Calculated properties

formula  space group  system  theory  remark  result
NbMnAl  P6₃/mmc  -  HSE  doubtful: it includes the strain energy of another functional's geometry  formation energy per atom -0.12 eV per atom
InGa₇Te₃Se₅  P3m1  +3% equibiaxial strain in (0001), other strain components zero  r2SCAN+D3(BJ)  -  computed Eg 0.33 eV